[MACE-MPA-0 (machine-learned potential)] ZrMoS4 in P-3m1, N substituting for S (site 4 of 4), 1 in 32 (remark: doubtful: it includes the strain energy of another functional's geometry): substitution energy = 2.48 eV
[HSE06 hybrid DFT] AlAu3Ba4 in #25, neutral Ba vacancy defect (site 4 of 4), 32 atoms per supercell: density of states within about 0.4 eV of the Fermi level = 0.606 states/eV per atom